DFT results

r²SCAN run on NaBa3NbO6 [R-3c], at 300 K finished: median mean free path of heat carriers = 40 nm, median speed of heat-carrying phonons = 2.5 km s⁻¹, median phonon scattering time for heat-carrying modes = 16 ps